First-principles data

PBEsol gives a neutral aluminum vacancy defect (site 3 of 3) in trigonal Nb2MoAl3N6 (space group P3m1) (48-atom supercell, referenced to the pure elements) a defect formation enthalpy ΔHf of 5.87 eV.

MACE-MPA-0 (machine-learned potential) gives a neutral tellurium vacancy defect (site 4 of 6) in monoclinic In6GaTe6Se (space group Cm) (42-atom supercell, referenced to the pure elements) a defect formation enthalpy ΔHf of 1.11 eV.

SOGGA gives a neutral Pt vacancy (next to 2 Hf, 8 Pt and 2 Sc) in ScHfPt6 (space group P4/mmm) (32-atom cell, from the pure elements) (remark: doubtful: it includes the strain energy of another functional's geometry) a defect formation enthalpy ΔHf of 2.67 eV.

PET-OMat-S (machine-learned potential) gives a neutral sulfur vacancy defect (next to 4 Cd) in orthorhombic Cd3ZnS2Te2 (space group Pmm2) (32-atom supercell, referenced to the pure elements) a defect formation enthalpy ΔHf of 2.49 eV.

BEEF-vdW predicts that a neutral antimony vacancy defect in tetragonal Sr2PtNSb (space group P4/mmm) (30-atom supercell, referenced to the pure elements) has a defect formation enthalpy ΔHf of 1.32 eV.

PBEsol gives a neutral carbon vacancy defect (site 4 of 5) in trigonal TaMo2Si2C5 (space group P3m1) (40-atom supercell, referenced to the pure elements) a defect formation enthalpy ΔHf of 1.39 eV.

r2SCAN+rVV10 gives neutral antisite molybdenum on the arsenic sublattice (site 1 of 2) in hexagonal Rb2Mo3As3 (space group P-6m2) (32-atom supercell, referenced to the pure elements) (remark: doubtful: it includes the strain energy of another functional's geometry) a defect formation enthalpy ΔHf of 4.28 eV.

HSE06 predicts that neutral antisite silver on the niobium sublattice in a sheet of TaNbAgS4 (28-atom supercell, referenced to the pure elements) (remark: doubtful: it includes the strain energy of another functional's geometry) has a defect formation enthalpy ΔHf of 5.00 eV.